crystal & symmetry & system & method & result \\
\hline
Ga$_3$NAsSb & Imm2 & (010)-oriented surface, 9.8 Å thick film & GGA-PBEsol & DOS within ~0.2 eV of E$_F$ 0.185 states/eV per atom \\
TaNbO$_4$ & I4$_1$ & neutral O vacancy defect (VO) (site 2 of 4), 24-atom simulation cell & HSE & calculated largest spacing between adjacent energy levels near the Fermi level 0.882 eV; calculated HOMO-LUMO gap 0.882 eV \\